crystal, functional, remark, high-frequency relative permittivity (ε∞), ε(0)
57.1SiO2-14.3La2O3-28.6ZrO2 glass (mol%), r2SCAN+rVV10, a learned potential made the glass, 3.29, 12.8
68Al2O3-32Y2O3 glass (mol%), r2SCAN+rVV10, a learned potential made the glass, 3.18, 11.5
29.3In2O3·57.1SnO2·13.6Ga2O3 glass, r2SCAN+rVV10, a learned potential made the glass, 4.26, 15.4
25Ga2O3-33.3SnO2-13.9In2O3-27.8ZnO glass (mol%), r2SCAN+rVV10, a learned potential made the glass, 4.06, 13.3